Simulation summary

Calculations on trigonal ScAl2Ge2 [P-3m1] with r²SCAN, with independent particles yield a film's extinction coefficient k at 193 nm of 2.66, a film's refractive index n at 193 nm of 0.91 and a thickness for an optical density of 3 at 193 nm of 42 nm.

With r²SCAN+U, we obtain for monoclinic Li4Ni3Ti3Sb2O16 [C2/m] a shear modulus of 68 GPa and a Young's modulus of 173 GPa.